- orthorhombic LiFe₂WO₆ (Fdd2, #43): r2SCAN+U density 6.13 g/cm³